SiO2 (silicon dioxide) (R32, No. 155) by DFT (r2SCAN) → hydrostatic piezoelectric coefficient 0.0 pC/N, largest piezoelectric shear coefficient 1.7 pC/N, largest coupling of a shear thickness vibration 0.1 %
WBa2O5 (Cmc21, No. 36) by DFT (r2SCAN) → hydrostatic piezoelectric coefficient 21.9 pC/N, least principal strain coefficient in a field along the polar axis -18.0 pC/N, largest piezoelectric shear coefficient 34.6 pC/N, largest coupling of a shear thickness vibration 9.9 %